r²SCAN predicts that LaCuIn4 (space group Cmcm) has an ε″ (interband, 0.5 eV) of 124, an ε″ (interband, 0.75 eV) of 75, an ε″ (interband, 1 eV) of 49, an ε″ (interband, 1.25 eV) of 38, an ε″ (interband, 1.5 eV) of 32 and an ε″ (interband, 2 eV) of 22. r²SCAN predicts that P2Pt6Sr (space group Pa-3) has a DOS(EF) of 0.36 per eV per atom. HSE06 gives CHoN2O2Tm (space group P3m1) (remark: 4f levels left out) a theoretical minimum direct energy gap of 5.24 eV. r²SCAN shifted to the HSE06 gap gives InMo2O8Rb (space group Pnma) an optical absorption edge at 1 μm⁻¹ (direct transitions only) of 5.44 eV, a theoretical absorption edge offset above Eg of 0.06 eV, an optical absorption edge at 10 μm⁻¹ (direct transitions only) of 5.70 eV, a direct contribution to the absorption coefficient at 589 nm of 0.00 per μm and an ideal solar cell efficiency η (thickness L = 0.5 μm, direct absorption) of 0.0 %.